First-principles data

Q: What does MACE-MPA-0 (machine-learned potential) give for Br4Cl2Cs2Sn (I4/mmm, #139)?
A: The enthalpy of formation is -1.50 eV/atom.

Q: What does Tersoff (force field) give for ordered Si0.5Ge0.5 (R-3m, #166) (-1% (11-20) biaxial strain)?
A: The average volume per atom is 21.0 Å3/atom.

Q: What does DFT-r2SCAN give for BaO6PbSn2 (P4/mmm, #123) (remark: doubtful)?
A: The hole effective mass (harmonic mean over directions) is 1.448 m₀.

Q: What does DFT-PBE give for CoCdZn2O4 (Pm)?
A: The average volume per atom is 13.3 Å3/atom.